Computed values

SnGa₁₄MnAs₁₆ (space group I4̄2m, tetragonal), (1 1 2) face
functional: DFT-r2SCAN
remark: perhaps lowered by a distortion
surface energy: 0.87 J/m2

Mo₄SiSe₈ (space group F4̄3m, cubic), (5 1 1) face
functional: r2SCAN+rVV10
surface energy: 0.71 J/m2

Hf₂CI₂ (space group P3̄c1, trigonal), (0001) face
functional: r2SCAN+rVV10
surface energy: 0.15 J/m2

BiSn₂Pt₃Zr₂Lu (space group Imm2, orthorhombic), (0 3 1) face
functional: DFT-r2SCAN
remark: may be polar
surface energy: 1.57 J/m2

Ag13Cu4Te3I15 (space group Pmm2), (201) surface
functional: r2SCAN+rVV10
remark: perhaps lowered by a distortion
surface energy: 0.20 J/m2

Cu6Al19Se32 (space group P-4), (110) surface
functional: DFT-r2SCAN
surface energy: 0.56 J/m2

rutile SnO2 (space group P42/mnm), (210) surface
functional: DFT-r2SCAN
surface energy: 1.61 J/m2

ZnAu₂IrZr₂ (space group Amm2, orthorhombic), (0 1 0) face
functional: DFT (LDA)
surface energy: 1.42 J/m2

Ta₄Ti₄Sc₁₇C₂₁ (space group P1̄, triclinic), (0 1 1̄) face
functional: DFT-r2SCAN
surface energy: 2.16 J/m2

Na₁₃K₂ (space group P4₂/mnm, tetragonal), (2 2 1) face
functional: DFT-r2SCAN
surface energy: 0.20 J/m2

MgCa₂TeO₆ (space group P2₁/c, monoclinic), (1 1 1) face
functional: DFT-r2SCAN
surface energy: 1.53 J/m2

BaSiTeSe₂ (space group Pnma, orthorhombic), (1 0 1) face
functional: DFT-r2SCAN
surface energy: 0.32 J/m2